Ba4Pt3Ag (Pmm2) was studied in r²SCAN, where its calculated electronic band gap equals 0.00 eV.
WMoTe2Se2 (P-6m2) was studied in r²SCAN+rVV10, where its electric field gradient Vzz at W equals -14.5 ×10²¹ V/m², its η of the EFG at W equals 0.00, its electric field gradient Vzz at Mo equals -8.61 ×10²¹ V/m², its η of the EFG at Mo equals 0.00, its absolute value of eQV_zz/h at the molybdenum nucleus equals 4.58 MHz and its highest ν_NQR(Mo) equals 1.37 MHz.
Within r²SCAN+U+rVV10, KPbVCl6 (P312) is found to have a distance to the convex hull of 48 meV per atom, a density of 3.21 g/cc and a formation energy per atom including spin-orbit coupling of -1.562 eV per atom.
Ba2CoB6O12 (R-3) was studied in r²SCAN+U, where its hole effective density of states (Nv) at 300 K equals 4.3e+20 per cm³, its energy separation to the next valence band of the same spin equals 0.06 eV and its energy offset to the valence-band maximum of the other spin channel equals 0.36 eV.
Within r²SCAN, the 193Ir Mössbauer parameters of Y2RuIrZn (Imm2) is found to have a δ(Ir) relative to metallic Ir of 1.87 mm/s.
C6H5AlO6P2 (P2_1/c) was studied in r²SCAN+rVV10, where its avg. Bader charge (Al) equals 2.61 e, its avg. Bader charge (H) equals 0.20 e, its avg. Bader charge (C) equals -0.25 e, its avg. Bader charge (P) equals 3.72 e and its avg. Bader charge (O) equals -1.59 e.
Within r²SCAN, La5Au2Si2 (Cmce) is found to have a CIELAB lightness L* of 75, a CIE 1976 a* coordinate of 3, a b* coordinate in CIELAB colour space of 5 and a chroma in the CIE L*a*b* colour space of 6.
Ti5Mo4Pd (P4/mmm) was studied in r²SCAN, where its density equals 7.73 g/cc.